a free-standing (001) film of 12 cation layers cut from polar orthorhombic (Pca21) ZrO2, polar axis c, with 1 × (OH⁻ added on the positive face and H⁺ added on the negative face) per 27 Å² cell
functional: r²SCAN+rVV10
remark: the same calculation in HSE06 missed its lab check; sensitive to the arrangement of H; the k-mesh can miss a band edge
ionisation energy (from the bulk band edge, polarization's positive face): 6.90 eV
ionisation energy (from the bulk band edge, polarization's negative face): 6.54 eV

vacuum-separated HfO$_2$ (111) slab containing 3 cation planes and constructed from the non-centrosymmetric orthorhombic structure (space group Pca2_1), c as the polar axis, 1×2 slab, 1 O²⁻ removed from the negative side and placed on the positive side in each 90 Å² cell
functional: HSE06 on r²SCAN+rVV10 geometries
remark: not checked against measurements; the k-mesh can miss a band edge
ionisation energy (polarization's positive face): 7.65 eV
ionisation energy (polarization's negative face): 7.42 eV
electron affinity (polarization's positive face): 2.09 eV
electron affinity (polarization's negative face): 1.86 eV
calculated band gap (counting any surface states): 5.55 eV